With r²SCAN + T-matrix and Boltzmann transport, we obtain for Rh on Si's site in 4H-SiC (space group P63mc) (4H polytype, hexagonal (h) Si site, charge +1, no free-carrier scattering, 1e20 defects/cm³, averaged over directions) (remark: this method missed its lab check on dopants that give free carriers) a lattice thermal conductivity at 300 K (with only the defect's mass change) of 183 W/(m K).